ZnBi2ZrO6 in R3, No. 146; TM; ΔH_f -1.98 eV/atom
CaCd2As2 in P-3m1, No. 164; DFT (r2SCAN); ΔH_f -0.74 eV/atom
In7Al in Fm-3m; hybrid DFT (HSE06) (remark: doubtful: it includes the strain energy of another functional's geometry); ΔH_f 0.07 eV/atom
NaBrCl2 in P63/mmc, No. 194; PBEsol+D4; ΔH_f -1.10 eV/atom
MnPt2Ni2 in C2/m; DFT (r2SCAN) (remark: not the ground state); ΔH_f -0.29 eV/atom
La2Au4ZnGaIn2 in C222, No. 21; PBEsol+D3(BJ) (remark: doubtful: it includes the strain energy of another functional's geometry); ΔH_f -0.58 eV/atom
La2PdZnO6 in R-3, No. 148; RPA@r2SCAN (remark: doubtful: it includes the strain energy of another functional's geometry); ΔH_f -2.37 eV/atom
SrFe2Sb2 in P-3m1, No. 164; DFT (r2SCAN) (remark: doubtful); ΔH_f -0.24 eV/atom
Al3InPAsSb2 in Amm2, No. 38; PBEsol+D3(BJ)-ATM; ΔH_f -0.15 eV/atom
Zr2S3Te in P3m1; BEEF-vdW; ΔH_f -1.43 eV/atom
HfAu in Pmma, No. 51; DFT (PBEsol); ΔH_f -0.48 eV/atom
SnCdSeTe in Pmc21, No. 26; rVV10; ΔH_f -0.35 eV/atom